Simulation summary

[r2SCAN+rVV10] layer-ordered wurtzite AlN with Sc on 33.3% of cation sites, filling one basal plane after the next adjacent one, supercell of Al₃₂Sc₁₆N₄₈, σij = 0 for all components: ε⊥^S (static, E ⊥ c) = 9.71, static dielectric constant along c at fixed strain = 10.97